TiPtSi [F-43m, No. 216], +1% isotropic strain within the (110) plane
functional: DFT-r2SCAN
volume: 17.1 Å³ per atom

Ir2Ni [P-3m1, No. 164]
functional: DFT-PBEsol
volume: 13.0 Å³ per atom